With DFT (r2SCAN), we obtain for Ca3Ni2O6 [I4/mmm] a shear modulus of elasticity of 67 GPa and a Young's modulus (Y) of 175 GPa.